Relaxed structures from a DFT study of interstitial H near the interface of SiO2 on the polar faces of GaN

They can include metastable forms and reference structures, such as a clean host or a free molecule. Learned potentials proposed many of the starting structures, and made any amorphous part.

A periodic cell (Ga79H7N75O73Si33, charge +1), relaxed in HSE06:
267
Lattice="11.4786 0 0 -0.4415 11.4701 0 0.483 -0.349 25.1699" pbc="T T T"
N 8.472 7.226 0.518
N 2.321 8.87 0.45
N 4.611 11.141 0.617
N 9.401 4.206 0.712
N 3.242 5.754 0.726
N 0.137 6.5 0.734
N 5.425 8.038 0.7
N 6.264 4.903 0.753
N 10.728 9.587 0.837
N 1.91 0.482 0.861
N 10.332 1.21 0.917
N 7.218 1.949 0.907
N 1.03 3.489 0.863
N 7.737 10.378 0.862
N 4.132 2.742 0.976
Ga 4.09 9.375 1.222
Ga 8.031 5.453 1.267
Ga 1.9 7.085 1.269
Ga 10.272 7.758 1.257
Ga 7.215 8.571 1.329
Ga 1.048 10.111 1.322
Ga 6.775 0.139 1.392
Ga 3.738 0.905 1.361
Ga 8.997 2.454 1.442
Ga 2.784 4.016 1.44
Ga 11.142 4.759 1.372
Ga 5.017 6.226 1.373
Ga 0.582 1.724 1.504
Ga 5.901 3.209 1.528
Ga 9.474 10.912 1.5
N 4.117 9.341 3.227
N 3.703 0.912 3.344
N 11.171 4.745 3.333
N 8.085 5.516 3.261
N 5.013 6.279 3.317
N 1.923 7.071 3.253
N 10.274 7.799 3.251
N 7.215 8.558 3.285
N 1.046 10.092 3.289
N 6.778 0.144 3.355
N 0.608 1.7 3.429
N 8.979 2.459 3.397
N 5.898 3.213 3.444
N 2.792 4.001 3.376
N 9.444 10.868 3.426
Ga 3.242 5.797 3.94
Ga 0.146 6.547 3.897
Ga 8.531 7.281 3.934
Ga 5.44 8.073 3.919
Ga 2.375 8.838 3.926
Ga 10.766 9.563 3.946
Ga 1.935 0.399 3.964
Ga 10.313 1.192 4.026
Ga 7.221 1.922 4.012
Ga 4.114 2.703 3.994
Ga 1.026 3.496 3.997
Ga 9.398 4.26 3.965
Ga 6.343 5.02 3.976
Ga 7.662 10.336 3.969
Ga 4.572 11.1 3.958
N 1.926 0.402 5.929
N 4.119 2.716 5.947
N 1.031 3.482 5.937
N 9.4 4.257 5.922
N 6.339 5.022 5.928
N 3.262 5.792 5.89
N 0.161 6.546 5.876
N 8.536 7.292 5.902
N 5.46 8.072 5.897
N 2.385 8.848 5.895
N 10.778 9.578 5.907
N 7.672 10.34 5.929
N 4.583 11.107 5.927
N 10.321 1.182 5.98
N 7.216 1.934 5.954
Ga 3.693 0.916 6.529
Ga 8.979 2.465 6.55
Ga 5.901 3.236 6.547
Ga 2.795 4.02 6.526
Ga 11.175 4.758 6.511
Ga 1.939 7.06 6.497
Ga 10.3 7.807 6.524
Ga 9.446 10.841 6.545
Ga 6.796 0.146 6.561
Ga 0.623 1.692 6.561
Ga 8.087 5.525 6.589
Ga 5.02 6.293 6.558
Ga 7.223 8.565 6.562
Ga 4.147 9.329 6.564
Ga 1.05 10.095 6.558
N 1.964 7.07 8.437
N 6.814 0.152 8.521
N 3.696 0.925 8.485
N 0.646 1.693 8.547
N 8.976 2.451 8.493
N 5.899 3.242 8.501
N 2.781 4.042 8.467
N 11.169 4.746 8.458
N 5.034 6.291 8.527
N 10.294 7.812 8.482
N 7.24 8.571 8.533
N 9.471 10.832 8.506
N 8.076 5.516 8.563
N 4.167 9.33 8.553
N 1.057 10.103 8.552
Ga 4.101 2.753 9.034
Ga 0.191 6.544 8.988
Ga 10.31 1.172 9.054
Ga 7.209 1.956 9.135
Ga 1.036 3.526 9.106
Ga 9.414 4.226 9.132
Ga 2.382 8.813 9.134
Ga 4.596 11.153 9.099
Ga 1.973 0.408 9.154
Ga 6.304 5.002 9.229
Ga 3.262 5.801 9.155
Ga 8.547 7.295 9.188
Ga 5.507 8.039 9.192
Ga 10.774 9.554 9.178
Ga 7.71 10.351 9.171
N 4.039 2.787 10.918
N 0.255 6.541 10.859
N 10.341 1.168 10.978
N 7.179 1.961 11.093
N 0.983 3.526 11.12
N 9.405 4.189 11.081
N 3.27 5.812 11.083
N 2.429 8.842 11.13
N 7.782 10.377 11.12
N 4.582 11.182 11.069
N 8.545 7.276 11.174
N 5.528 8.067 11.217
N 10.828 9.482 11.205
N 1.997 0.431 11.278
N 6.247 4.978 11.252
Ga 0.592 1.708 11.432
Ga 4.207 9.38 11.451
Ga 11.139 4.867 11.592
Ga 10.376 7.601 11.648
Ga 6.845 0.165 11.715
Ga 3.825 1.079 11.716
Ga 8.98 2.399 11.701
Ga 5.771 3.138 11.699
Ga 9.566 10.874 11.741
Ga 2.791 4.043 11.751
Ga 8.057 5.452 11.756
Ga 1.924 7.013 11.765
Ga 1.105 10.061 11.771
Ga 7.307 8.629 11.889
Ga 4.947 6.3 11.955
O 10.652 6.023 13.065
O 4.875 2.028 13.175
H 2.762 3.947 13.278
H 1.655 6.993 13.272
O 10.745 -0.157 13.412
O 8.919 1.781 13.4
O 6.085 11.163 13.405
O 8.198 5.277 13.542
O 7.414 8.91 13.692
O 4.701 6.452 13.775
O 1.205 9.811 13.762
H 0.371 10.235 14.066
Si 9.616 5.529 14.238
Si 9.711 0.738 14.334
Si 6.947 10.277 14.435
Si 4.913 2.395 14.782
O 6.012 3.601 14.854
O 10.124 4.16 14.909
O 2.982 8.037 14.947
O 3.392 10.62 14.946
O 8.237 11.129 14.97
Si 3.837 6.641 15.12
Si 2.286 9.46 15.066
O 3.462 2.875 15.299
O 2.748 5.432 15.285
O 9.61 6.747 15.302
O 10.55 1.578 15.439
O 5.361 1.137 15.683
O 0.936 3.411 15.673
O 5.897 10.098 15.674
Si 10.842 3.109 15.904
Si 2.433 3.968 15.915
O 7.311 5.807 16.005
Si 4.62 11.042 15.964
Si 6.719 4.285 16.149
O 1.375 9.609 16.34
Si 8.472 6.886 16.433
O 4.683 6.757 16.532
O 8.123 8.459 16.646
O 7.835 3.262 16.688
O 10.381 9.867 16.85
O 5.546 4.416 17.261
O 10.278 3.268 17.431
O 2.57 4.081 17.494
Si 8.902 9.615 17.488
O 4.103 10.806 17.47
Si 0.339 9.593 17.573
O 7.943 10.893 17.693
Si 5.195 5.894 17.843
O 9.048 6.416 17.864
Si 8.753 3.145 18.027
O 0.435 8.152 18.305
O 0.759 10.797 18.572
O 6.535 6.37 18.668
O 8.488 1.76 18.793
Si 2.668 4.828 18.907
O 3.995 5.766 18.908
Si 4.762 -0.188 19.011
Si 7.892 0.275 18.993
O 9.316 9.196 19.003
O 6.302 0.26 19.136
O 8.301 4.305 19.073
Si 8.068 5.912 19.055
O 1.383 5.777 19.159
O 3.874 1.142 19.264
Si 0.916 7.265 19.585
O 2.789 3.621 19.951
O 3.915 10.035 19.982
Si 1.087 -0.164 20.12
O 2.202 8 20.221
Si 3.045 2.075 20.309
O 8.039 11.044 20.334
O 1.575 1.357 20.362
O 8.535 6.568 20.445
Si 9.332 10.085 20.368
O 10.585 11.091 20.538
O 11.159 7.109 20.634
Si 2.788 9.332 20.928
O 1.57 10.385 21.059
Si 9.696 7.33 21.281
O 9.378 8.91 21.455
O 3.936 2.184 21.649
O 5.35 0.059 22.342
O 3.219 8.9 22.435
Si 4.826 1.497 22.796
O 9.619 6.747 22.809
O 5.716 8.981 23.425
O 4.946 4.521 23.499
O 1.129 7.661 23.543
O 9.806 2.249 23.631
O 6.035 2.271 23.554
O 11.068 4.621 23.552
O 2.348 5.056 23.576
O 1.135 1.183 23.749
O 8.378 4.427 23.656
O 6.97 6.58 23.669
O 7.802 -0.236 23.824
O 4.272 6.943 23.827
Si 2.313 8.7 23.787
Ga 5.615 10.725 23.781
O 9.92 10.659 23.844
Ga 0.785 5.907 23.942
O 8.317 8.647 23.855
O 1.701 10.212 23.884
O 3.708 1.065 23.956
Ga 6.615 4.024 23.964
Si 8.523 7.061 23.951
Ga 10.868 0.901 24.109
Si 9.809 3.786 24.057
Si 3.794 5.406 24.099
Si 5.739 7.582 24.101
Si 2.336 0.291 24.272
Si 8.456 10.18 24.264
H 1.522 3.085 25.011
H 11.155 9.359 24.992
H 7.677 1.564 25.053
H 4.693 2.405 25.131

A periodic cell (Ga79H7N75O73Si33, net moment 1 μB), relaxed in HSE06:
267
Lattice="11.4786 0 0 -0.4415 11.4701 0 0.483 -0.349 25.1699" pbc="T T T"
N 8.475 7.229 0.523
N 2.323 8.871 0.451
N 4.614 11.143 0.62
N 9.404 4.208 0.71
N 3.245 5.756 0.729
N 0.139 6.502 0.738
N 5.428 8.041 0.704
N 6.268 4.904 0.753
N 10.731 9.589 0.838
N 1.913 0.484 0.861
N 10.335 1.212 0.916
N 7.221 1.951 0.908
N 1.034 3.492 0.862
N 7.74 10.382 0.864
N 4.138 2.743 0.975
Ga 4.093 9.378 1.233
Ga 8.035 5.455 1.277
Ga 1.903 7.086 1.278
Ga 10.276 7.761 1.269
Ga 7.218 8.575 1.341
Ga 1.051 10.112 1.331
Ga 6.779 0.142 1.404
Ga 3.741 0.908 1.37
Ga 9.001 2.457 1.448
Ga 2.789 4.017 1.445
Ga 11.145 4.761 1.379
Ga 5.021 6.228 1.381
Ga 0.585 1.727 1.509
Ga 5.906 3.211 1.536
Ga 9.477 10.914 1.507
N 4.121 9.344 3.23
N 3.709 0.914 3.343
N 11.175 4.748 3.332
N 8.091 5.518 3.264
N 5.02 6.282 3.319
N 1.928 7.074 3.256
N 10.279 7.802 3.255
N 7.221 8.561 3.29
N 1.051 10.095 3.29
N 6.785 0.147 3.36
N 0.612 1.702 3.425
N 8.984 2.461 3.395
N 5.905 3.215 3.446
N 2.799 4.003 3.376
N 9.449 10.871 3.426
Ga 3.248 5.799 3.95
Ga 0.151 6.549 3.909
Ga 8.537 7.283 3.946
Ga 5.445 8.076 3.931
Ga 2.379 8.842 3.938
Ga 1.94 0.402 3.973
Ga 10.319 1.195 4.035
Ga 7.229 1.926 4.026
Ga 4.12 2.705 4.005
Ga 1.031 3.498 4.003
Ga 9.404 4.26 3.977
Ga 6.349 5.022 3.988
Ga 10.771 9.567 3.961
Ga 7.67 10.34 3.984
Ga 4.577 11.104 3.971
N 1.933 0.406 5.922
N 4.128 2.717 5.949
N 1.039 3.487 5.931
N 9.407 4.257 5.927
N 6.348 5.024 5.934
N 3.27 5.796 5.892
N 0.167 6.549 5.877
N 8.543 7.293 5.907
N 5.468 8.075 5.901
N 2.391 8.853 5.898
N 10.784 9.583 5.914
N 7.682 10.345 5.937
N 4.59 11.111 5.931
N 10.329 1.185 5.975
N 7.228 1.938 5.96
Ga 3.693 0.919 6.549
Ga 2.8 4.021 6.538
Ga 11.185 4.757 6.527
Ga 1.945 7.064 6.507
Ga 10.308 7.812 6.537
Ga 6.803 0.151 6.576
Ga 0.631 1.696 6.575
Ga 8.994 2.463 6.575
Ga 5.91 3.236 6.562
Ga 8.098 5.524 6.605
Ga 5.028 6.295 6.569
Ga 7.232 8.569 6.577
Ga 4.154 9.333 6.576
Ga 1.057 10.106 6.579
Ga 9.457 10.853 6.569
N 1.971 7.075 8.44
N 6.822 0.156 8.526
N 3.695 0.929 8.49
N 0.659 1.699 8.522
N 8.999 2.448 8.51
N 5.914 3.243 8.508
N 2.791 4.044 8.464
N 11.179 4.747 8.461
N 5.045 6.294 8.53
N 10.303 7.815 8.487
N 7.25 8.576 8.541
N 9.484 10.846 8.52
N 8.087 5.516 8.573
N 4.176 9.333 8.555
N 1.066 10.115 8.556
Ga 4.108 2.753 9.04
Ga 0.199 6.541 9
Ga 10.361 1.186 9.122
Ga 1.043 3.507 9.146
Ga 2.386 8.823 9.142
Ga 4.599 11.164 9.108
Ga 1.958 0.437 9.222
Ga 7.23 1.957 9.153
Ga 9.431 4.223 9.152
Ga 6.312 5.003 9.242
Ga 3.268 5.799 9.158
Ga 8.557 7.297 9.2
Ga 5.516 8.043 9.204
Ga 10.785 9.562 9.187
Ga 7.724 10.361 9.187
N 4.054 2.789 10.92
N 0.258 6.553 10.869
N 10.392 1.176 11.02
N 7.197 1.964 11.106
N 1.01 3.554 11.092
N 9.417 4.188 11.098
N 3.286 5.824 11.077
N 2.442 8.839 11.133
N 7.788 10.376 11.13
N 4.599 11.188 11.068
N 8.553 7.277 11.185
N 5.537 8.07 11.225
N 10.838 9.486 11.201
N 2.007 0.428 11.254
N 6.257 4.98 11.262
Ga 4.217 9.39 11.454
Ga 11.171 4.857 11.6
Ga 10.386 7.614 11.645
Ga 6.854 0.169 11.729
Ga 3.803 1.073 11.704
Ga 9.021 2.376 11.716
Ga 5.777 3.131 11.7
Ga 2.784 4.046 11.74
Ga 1.121 10.084 11.749
Ga 9.583 10.891 11.742
Ga 8.072 5.445 11.763
Ga 1.935 7.015 11.762
Ga 0.602 1.766 11.877
Ga 7.315 8.633 11.898
Ga 4.95 6.301 11.959
O 10.669 6.004 13.083
O 4.875 2.017 13.178
H 2.835 4.001 13.27
H 1.675 6.982 13.271
O 8.885 1.72 13.409
O 6.06 11.132 13.408
O 10.22 11.181 13.478
O 8.199 5.283 13.554
O 7.4 8.894 13.71
O 4.686 6.455 13.785
O 1.178 9.792 13.757
H 0.327 10.209 14.036
Si 9.624 5.512 14.241
Si 9.676 0.688 14.357
Si 6.917 10.256 14.449
Si 4.898 2.381 14.777
O 5.998 3.588 14.867
O 10.099 4.138 14.928
O 2.958 8.032 14.972
O 3.353 10.616 14.953
O 8.173 11.123 15.032
Si 3.816 6.635 15.125
Si 2.249 9.453 15.057
O 3.451 2.866 15.306
O 2.728 5.425 15.3
O 9.611 6.726 15.32
O 10.516 1.543 15.459
O 5.339 1.123 15.686
O 0.917 3.392 15.699
O 5.851 10.065 15.677
Si 10.823 3.074 15.903
Si 2.415 3.953 15.914
O 7.299 5.79 16.021
Si 4.589 11.029 15.96
Si 6.704 4.268 16.158
O 1.344 9.6 16.341
Si 8.465 6.866 16.437
O 4.666 6.743 16.542
O 7.815 3.242 16.704
O 8.107 8.439 16.655
O 10.352 9.867 16.867
O 5.535 4.402 17.275
O 10.263 3.239 17.439
O 2.565 4.066 17.498
Si 8.872 9.602 17.494
O 4.081 10.8 17.474
Si 0.317 9.59 17.574
O 7.904 10.87 17.715
Si 5.181 5.881 17.848
O 9.036 6.405 17.876
Si 8.741 3.126 18.034
O 0.413 8.152 18.314
O 0.744 10.792 18.576
O 6.52 6.355 18.682
O 8.469 1.744 18.81
Si 2.654 4.817 18.904
O 3.982 5.752 18.919
Si 4.738 -0.193 19.01
Si 7.866 0.263 19.009
O 9.286 9.181 19.011
O 8.292 4.29 19.083
Si 8.055 5.896 19.062
O 6.276 0.257 19.156
O 1.369 5.771 19.154
O 3.849 1.137 19.263
Si 0.901 7.257 19.584
O 2.761 3.614 19.958
O 3.89 10.033 19.985
Si 1.067 -0.175 20.124
O 2.188 7.988 20.224
Si 3.026 2.068 20.312
O 1.559 1.345 20.376
Si 9.311 10.073 20.371
O 8.016 11.03 20.35
O 8.523 6.551 20.455
O 10.563 11.082 20.535
O 11.147 7.095 20.637
Si 2.769 9.323 20.931
O 1.544 10.368 21.063
Si 9.685 7.318 21.285
O 9.369 8.899 21.459
O 3.929 2.177 21.645
O 5.346 0.055 22.349
O 3.212 8.892 22.434
Si 4.824 1.497 22.794
O 9.615 6.744 22.817
O 5.715 8.982 23.427
O 6.036 2.274 23.541
O 4.945 4.52 23.503
O 11.069 4.625 23.55
O 1.126 7.665 23.548
O 9.817 2.251 23.624
O 2.35 5.063 23.576
O 1.137 1.18 23.746
O 8.377 4.419 23.651
O 6.972 6.582 23.676
O 7.802 -0.235 23.822
O 4.277 6.944 23.829
Si 2.313 8.7 23.793
Ga 5.614 10.726 23.792
O 9.919 10.662 23.841
O 8.317 8.65 23.858
O 1.709 10.215 23.883
O 3.707 1.074 23.956
Ga 6.616 4.024 23.97
Ga 0.785 5.91 23.95
Si 8.524 7.065 23.961
Ga 10.871 0.902 24.114
Si 9.812 3.787 24.058
Si 3.797 5.408 24.105
Si 5.742 7.585 24.108
Si 2.339 0.293 24.276
Si 8.457 10.183 24.268
H 1.525 3.09 25.01
H 11.158 9.358 24.993
H 7.678 1.565 25.054
H 4.699 2.404 25.131

A periodic cell (Ga79H7N75O73Si33, charge -1), relaxed in HSE06:
267
Lattice="11.4786 0 0 -0.4415 11.4701 0 0.483 -0.349 25.1699" pbc="T T T"
N 2.322 8.881 0.437
N 8.477 7.238 0.512
N 4.617 11.15 0.608
N 9.403 4.215 0.698
N 6.27 4.912 0.74
N 3.246 5.765 0.716
N 0.138 6.51 0.724
N 5.432 8.048 0.691
N 1.034 3.501 0.85
N 10.732 9.597 0.826
N 7.742 10.388 0.849
N 1.912 0.491 0.851
N 10.336 1.22 0.904
N 7.221 1.957 0.896
N 4.137 2.753 0.962
Ga 4.094 9.384 1.222
Ga 8.036 5.464 1.268
Ga 1.903 7.094 1.267
Ga 10.277 7.77 1.261
Ga 7.221 8.582 1.332
Ga 1.05 10.12 1.323
Ga 6.781 0.148 1.395
Ga 3.743 0.916 1.358
Ga 9.001 2.464 1.44
Ga 2.789 4.026 1.436
Ga 11.144 4.769 1.369
Ga 5.023 6.235 1.37
Ga 0.585 1.736 1.5
Ga 5.906 3.218 1.526
Ga 9.478 10.922 1.497
N 1.927 7.081 3.24
N 10.278 7.811 3.242
N 4.121 9.351 3.214
N 6.784 0.154 3.348
N 3.709 0.922 3.327
N 11.173 4.755 3.319
N 8.09 5.527 3.251
N 5.02 6.289 3.305
N 7.221 8.57 3.278
N 1.049 10.102 3.277
N 0.611 1.711 3.412
N 8.984 2.469 3.383
N 5.904 3.223 3.433
N 2.798 4.011 3.363
N 9.447 10.879 3.413
Ga 3.248 5.807 3.941
Ga 0.149 6.557 3.901
Ga 8.536 7.291 3.94
Ga 5.445 8.083 3.922
Ga 2.378 8.85 3.929
Ga 1.94 0.41 3.964
Ga 10.319 1.202 4.029
Ga 7.228 1.934 4.018
Ga 4.119 2.712 3.997
Ga 1.03 3.505 3.996
Ga 9.403 4.268 3.971
Ga 6.348 5.029 3.982
Ga 10.77 9.576 3.954
Ga 7.67 10.348 3.98
Ga 4.575 11.112 3.962
N 1.931 0.414 5.905
N 7.225 1.946 5.947
N 4.126 2.723 5.935
N 1.036 3.494 5.918
N 9.405 4.265 5.914
N 6.347 5.032 5.922
N 3.27 5.803 5.877
N 0.163 6.558 5.861
N 8.541 7.301 5.895
N 5.466 8.082 5.884
N 2.388 8.861 5.88
N 10.781 9.592 5.9
N 7.68 10.352 5.927
N 4.585 11.119 5.915
N 10.326 1.193 5.962
Ga 3.687 0.924 6.547
Ga 2.799 4.028 6.531
Ga 11.183 4.767 6.522
Ga 1.942 7.071 6.497
Ga 10.307 7.823 6.535
Ga 6.798 0.158 6.568
Ga 0.63 1.701 6.573
Ga 8.992 2.47 6.57
Ga 5.906 3.243 6.557
Ga 8.096 5.533 6.602
Ga 5.027 6.304 6.565
Ga 7.229 8.576 6.572
Ga 4.151 9.339 6.568
Ga 1.054 10.115 6.574
Ga 9.456 10.861 6.57
N 11.176 4.758 8.448
N 1.968 7.078 8.418
N 6.812 0.164 8.51
N 3.685 0.933 8.482
N 0.657 1.704 8.509
N 8.992 2.457 8.498
N 5.908 3.25 8.497
N 2.79 4.049 8.45
N 5.046 6.303 8.518
N 10.3 7.828 8.477
N 7.244 8.58 8.529
N 4.174 9.339 8.53
N 1.062 10.124 8.533
N 9.481 10.857 8.512
N 8.084 5.526 8.562
Ga 4.102 2.756 9.039
Ga 0.197 6.554 8.997
Ga 10.358 1.199 9.123
Ga 7.223 1.963 9.147
Ga 1.04 3.513 9.138
Ga 9.429 4.232 9.148
Ga 3.266 5.807 9.149
Ga 2.377 8.831 9.135
Ga 4.588 11.165 9.102
Ga 1.948 0.433 9.242
Ga 6.31 5.009 9.241
Ga 8.557 7.308 9.202
Ga 5.507 8.054 9.206
Ga 10.792 9.575 9.202
Ga 7.717 10.368 9.174
N 4.049 2.79 10.916
N 0.257 6.569 10.862
N 10.391 1.202 11.013
N 7.188 1.965 11.091
N 1.003 3.555 11.065
N 9.417 4.201 11.085
N 3.291 5.823 11.059
N 2.426 8.838 11.078
N 7.769 10.385 11.103
N 4.58 11.187 11.054
N 1.987 0.434 11.245
N 8.552 7.289 11.181
N 5.527 8.079 11.223
N 10.834 9.505 11.189
N 6.262 4.979 11.252
Ga 4.181 9.388 11.457
Ga 11.177 4.871 11.583
Ga 10.392 7.644 11.648
Ga 6.834 0.168 11.711
Ga 3.782 1.07 11.696
Ga 9.011 2.389 11.717
Ga 5.771 3.13 11.702
Ga 2.771 4.055 11.727
Ga 9.566 10.899 11.725
Ga 8.076 5.456 11.761
Ga 1.945 7.038 11.755
Ga 0.604 1.764 11.854
Ga 7.309 8.649 11.896
Ga 1.116 10.077 11.88
Ga 4.95 6.298 11.955
O 10.678 6.004 13.071
O 4.886 2.024 13.173
H 2.81 3.995 13.256
H 1.744 6.899 13.265
O 8.844 1.833 13.434
H 0.678 1.987 13.379
O 6.035 11.122 13.384
O 10.088 11.229 13.434
O 8.213 5.286 13.549
O 1.394 9.646 13.618
O 7.418 8.925 13.703
O 4.739 6.391 13.785
Si 9.64 5.518 14.235
Si 9.621 0.74 14.341
Si 6.906 10.278 14.443
Si 4.917 2.365 14.78
O 6.022 3.569 14.884
O 10.123 4.161 14.945
Si 2.26 9.428 14.935
O 3.085 8.036 14.991
O 3.352 10.634 14.988
O 8.107 11.202 15.044
Si 3.866 6.626 15.123
O 3.47 2.86 15.299
O 2.763 5.421 15.307
O 9.623 6.735 15.308
O 10.486 1.562 15.459
O 5.36 1.113 15.694
O 0.936 3.396 15.715
O 5.851 10.054 15.671
Si 10.84 3.077 15.902
Si 2.44 3.95 15.907
O 7.338 5.755 16.036
Si 4.585 11.014 15.963
Si 6.739 4.235 16.173
O 1.371 9.5 16.271
Si 8.489 6.854 16.436
O 4.732 6.691 16.542
O 7.854 3.209 16.714
O 8.118 8.422 16.656
O 10.373 9.854 16.891
O 5.591 4.362 17.313
O 10.302 3.242 17.451
O 2.608 4.05 17.494
Si 0.377 9.566 17.503
Si 8.895 9.578 17.496
O 4.132 10.796 17.5
O 7.936 10.855 17.729
Si 5.228 5.851 17.855
O 9.073 6.394 17.873
Si 8.784 3.111 18.041
O 0.437 8.156 18.324
O 0.828 10.775 18.509
O 6.561 6.337 18.699
O 8.521 1.732 18.829
Si 2.689 4.81 18.893
O 4.025 5.733 18.926
Si 4.787 -0.194 19.022
Si 7.91 0.251 19.02
O 9.263 9.123 19.016
O 8.335 4.277 19.09
O 1.407 5.769 19.139
Si 8.099 5.884 19.062
O 6.322 0.26 19.191
O 3.9 1.139 19.276
Si 0.94 7.255 19.571
Si 1.11 -0.196 20.048
O 2.777 3.611 19.957
O 3.937 10.033 20.004
O 2.232 7.974 20.222
O 1.583 1.328 20.328
Si 3.044 2.064 20.297
Si 9.347 10.046 20.347
O 8.059 11.015 20.363
O 10.603 11.055 20.446
O 8.572 6.538 20.457
O 11.199 7.074 20.645
Si 2.797 9.32 20.919
O 1.566 10.359 21.026
Si 9.734 7.31 21.28
O 9.439 8.894 21.461
O 3.92 2.179 21.651
O 5.353 0.06 22.342
O 3.217 8.904 22.437
Si 4.826 1.499 22.788
O 9.642 6.746 22.82
O 5.728 8.989 23.415
O 6.039 2.277 23.535
O 4.946 4.522 23.493
O 11.078 4.621 23.542
O 1.122 7.675 23.539
O 9.816 2.256 23.614
O 8.38 4.42 23.635
O 2.353 5.079 23.563
O 1.142 1.199 23.74
O 6.985 6.592 23.663
O 7.807 -0.226 23.812
O 4.291 6.947 23.815
Si 2.305 8.714 23.783
O 8.33 8.661 23.838
Ga 5.619 10.731 23.784
O 9.925 10.673 23.829
Ga 0.783 5.919 23.936
Si 8.537 7.077 23.948
O 1.694 10.226 23.869
O 3.714 1.069 23.953
Si 9.813 3.792 24.047
Ga 6.618 4.027 23.958
Ga 10.876 0.912 24.104
Si 3.801 5.417 24.093
Si 5.752 7.591 24.096
Si 2.338 0.301 24.267
Si 8.463 10.192 24.253
H 7.681 1.569 25.043
H 1.524 3.097 24.998
H 11.159 9.365 24.981
H 4.698 2.417 25.118
